Simulation summary

According to HSE, scheelite-type silver perrhenate has a calculated band gap of 3.42 eV. At the HSE level, Li3InN2 (Ia-3) shows a calculated band gap of 2.34 eV.